DFT results

1. GdMg [P4/mmm]: r²SCAN imaginary part of the interband dielectric function at 3 eV 14, imaginary part of the interband dielectric function at 5 eV 3.4